Simulation summary

Substitutional F on the O site (site 2 of 6) in MgScTaO5 in Amm2 (1 in every 30 substituted) was studied in DD-PBE0, where its calculated widest gap near the Fermi level equals 4.634 eV, its calculated gap between filled and empty levels equals 1.616 eV, its net spin moment of the cell equals 1 μB and its largest spin moment on one atom equals 0.346 μB.
a LiCdInSe3(010) slab in Cm (6.3 Å thick film) was studied in HSE06 hybrid DFT, where its mean distance to the nearest neighbour equals 2.525 Å, its distance between the film's outermost nuclei equals 4.611 Å and its shortest distance between two atoms equals 2.488 Å.
CsTiSeS2 in P-1 was studied in HSEsol, where its calculated smallest direct gap equals 1.792 eV.
an ordered In0.6Ga0.4P(100) slab in Imm2 (8.0 Å thick film) was studied in HSEsol, where its ionization potential equals 5.7 eV.
A neutral N vacancy in TiCrN in P4/nmm (24-atom cell, from the pure elements) was studied in DFT (PBEsol), where its defect formation energy equals 3.2 eV.
Within PBEsol+DMFT, a Zr2MoGe6(001) slab in C222 (6.9 Å thick film) is found to have a largest lasting moment of a d shell in the paramagnet of 0.173 μB, a largest instantaneous moment of a d shell of 1.786 μB and a mass enhancement of the quasiparticles of 1.037.
BaCuPd2O4 in Ama2 was studied in vdW-DF3-opt2, where its density of states within about 0.4 eV of the Fermi level equals 0.472 states/eV per atom.
Within MACE-MPA-0 (machine-learned potential), Zr3Ti3NbN7 in R3m is found to have an elastic constant C44 of 161.6 GPa and a Poisson's ratio (Hill average) of 0.287.